PBE run on PrTiO3 (R-3c), +2% biaxial strain in the (0001) plane finished: out-of-plane strain ε_⊥ for the (0001) orientation = -2.483 %
PBE run on Ge7Sn (P3m1), +3% biaxial strain in the (0001) plane finished: out-of-plane strain ε_⊥ for the (0001) orientation = -0.974 %
r2SCAN run on ordered Cd0.25Hg0.25Zn0.5S (P3m1), -2% biaxial strain in the (0001) plane finished: out-of-plane strain ε_⊥ for the (0001) orientation = 1.432 %
PBEsol run on LaLuAl2O6 (R32), +2.4% biaxial strain in the (0001) plane finished: out-of-plane strain ε_⊥ for the (0001) orientation = -1.151 %
r2SCAN run on TaWNi6 (P-6m2), -2.4% biaxial strain in the (0001) plane finished: out-of-plane strain ε_⊥ for the (0001) orientation = 1.684 %
PBE run on W2MoO9 (P-3m1), +2.4% biaxial strain in the (0001) plane finished: out-of-plane strain ε_⊥ for the (0001) orientation = -2.738 %
r2SCAN run on hcp Ir (P6_3/mmc), +1% biaxial strain in the (0001) plane finished: out-of-plane strain ε_⊥ for the (0001) orientation = -0.760 %
PBE+D3(BJ) run on TiMo3Se4Te4 (P3m1), -2% biaxial strain in the (0001) plane finished: out-of-plane strain ε_⊥ for the (0001) orientation = 0.920 %